compound  symmetry  system  theory  result  experimental value
Ga2Ir3La3  Cmcm  -  PBEsol  density of electronic states g(E) within roughly 0.4 eV on either side of the Fermi level 0.660 states/eV per atom; G_Hill 25.05 GPa; Young's modulus (Voigt–Reuss–Hill average) 69.00 GPa; Poisson's ratio νH in the Hill approximation 0.377; longitudinal wave velocity of the polycrystalline aggregate 3.412 km s⁻¹; isotropic aggregate VS 1.514 km s⁻¹  -
Al3O2SY9  P-3m1  -  LDA  density of electronic states g(E) within roughly 0.4 eV on either side of the Fermi level 0.618 states/eV per atom  -
AuPd4Pt3  C2/m  neutral antisite Au on the Pd sublattice (Au_Pd) (next to 3 Au, 4 Pd and 5 Pt), 32-atom simulation cell  r2SCAN+SOC  density of electronic states g(E) within roughly 0.4 eV on either side of the Fermi level 1.273 states/eV per atom  -
CuRhSe4  P2/m  Mn-for-Cu substitution (Mn_Cu), 1-in-4 replacement  r2SCAN  density of electronic states g(E) within roughly 0.4 eV on either side of the Fermi level 0.265 states/eV per atom; spin polarisation near the Fermi level 2.01 %; total spin moment ms of the cell 2.873 μB; max. atomic spin moment ms 3.518 μB  -
MoN  P63/mmc  Rh-for-Mo substitution (Rh_Mo) (site 1 of 2), 1-in-16 replacement  optB86b-vdW  density of electronic states g(E) within roughly 0.4 eV on either side of the Fermi level 0.434 states/eV per atom  -
AlInIr6  P4/mmm  Pd-for-Ir substitution (Pd_Ir) (next to 4 In and 8 Ir), 1-in-24 replacement  PBEsol  density of electronic states g(E) within roughly 0.4 eV on either side of the Fermi level 0.954 states/eV per atom  -
Mg2Pt9Ru  P4/mmm  neutral B in an interstitial position (B_i), 24-atom simulation cell  SCAN  density of electronic states g(E) within roughly 0.4 eV on either side of the Fermi level 0.813 states/eV per atom  -
PdW15  Cmmm  middle pair  vdW-DF3-opt1  density of electronic states g(E) within roughly 0.4 eV on either side of the Fermi level 0.592 states/eV per atom  -
GeLa2Ni4P3  Cmm2  Se-for-P substitution (Se_P) (site 3 of 3), 1-in-9 replacement  PBEsol  density of electronic states g(E) within roughly 0.4 eV on either side of the Fermi level 0.535 states/eV per atom  -
CoNi4Cu3  P2/m  neutral N interstitial, 32-atom cell  r2SCAN  density of electronic states g(E) within roughly 0.4 eV on either side of the Fermi level 0.927 states/eV per atom; spin polarisation near the Fermi level -53.19 %; total spin moment ms of the cell 14.07 μB; max. atomic spin moment ms 2.059 μB  -
Nb2Ta9  C2/m  -  v2-sregTM  density of electronic states g(E) within roughly 0.4 eV on either side of the Fermi level 1.339 states/eV per atom  -
B2 CoFe  Pm-3m  -  HSE06  density of electronic states g(E) within roughly 0.4 eV on either side of the Fermi level 0.143 states/eV per atom; spin polarisation near the Fermi level 62.08 %; max. atomic spin moment ms 3.341 μB  ordered moment 2.9 μB (for Fe, ordered alloy, neutron diffraction and magnetometer)
S2Ta3  I4/mmm  Hf-for-Ta substitution (Hf_Ta) (10-fold site), 1-in-15 replacement  HSE06+D3(BJ)  density of electronic states g(E) within roughly 0.4 eV on either side of the Fermi level 0.349 states/eV per atom  -
AlNi  P-3m1  neutral Ni monovacancy (V_Ni) (next to 12 Ni), 54-atom simulation cell  r2SCAN  density of electronic states g(E) within roughly 0.4 eV on either side of the Fermi level 0.761 states/eV per atom; spin polarisation near the Fermi level -41.15 %; total spin moment ms of the cell 11.54 μB; max. atomic spin moment ms 0.862 μB  -
S3Se5TaW3  Pm  neutral W monovacancy (V_W) (next to 1 S and 5 Se), 24-atom simulation cell  HSE06+D3(BJ)  density of electronic states g(E) within roughly 0.4 eV on either side of the Fermi level 0.251 states/eV per atom  -
Cu4In2MnTi  P4/mmm  Hf-for-Ti substitution (Hf_Ti), 1-in-4 replacement  PBEsol  density of electronic states g(E) within roughly 0.4 eV on either side of the Fermi level 0.404 states/eV per atom; spin polarisation near the Fermi level 4.15 %; total spin moment ms of the cell 15.6 μB; max. atomic spin moment ms 3.690 μB  -
Sr8Ca2B6PN11  P4mm  -  BEEF-vdW  density of electronic states g(E) within roughly 0.4 eV on either side of the Fermi level 0.292 states/eV per atom  -
La2Cu2GeSn  P-6m2  neutral Sn-on-Ge antisite, 24-atom cell  LDA  density of electronic states g(E) within roughly 0.4 eV on either side of the Fermi level 0.543 states/eV per atom  -
AgBa2Ge3Zn4  P-4m2  In-for-Ag substitution (In_Ag), 1-in-4 replacement  HSE06  density of electronic states g(E) within roughly 0.4 eV on either side of the Fermi level 0.246 states/eV per atom  -
Hf4Co7Ge6  Im-3m  -  AM05  density of electronic states g(E) within roughly 0.4 eV on either side of the Fermi level 0.523 states/eV per atom  -
Hf3Co2Zn3  P31m  Ni substituting for Co, 1 in 6  PBEsol  density of electronic states g(E) within roughly 0.4 eV on either side of the Fermi level 0.671 states/eV per atom  -
CMo4N4Ta  P3m1  neutral Mo monovacancy (V_Mo) (site 4 of 4), 40-atom simulation cell  HSE06  density of electronic states g(E) within roughly 0.4 eV on either side of the Fermi level 0.314 states/eV per atom  -
FeIr3  Pm-3m  -  r2SCAN  density of electronic states g(E) within roughly 0.4 eV on either side of the Fermi level 0.869 states/eV per atom; spin polarisation near the Fermi level 21.93 %; max. atomic spin moment ms 3.245 μB  -
ScAgZn2  Fm-3m  neutral Sc vacancy, 32-atom cell  r2SCAN+SOC  density of electronic states g(E) within roughly 0.4 eV on either side of the Fermi level 0.414 states/eV per atom  -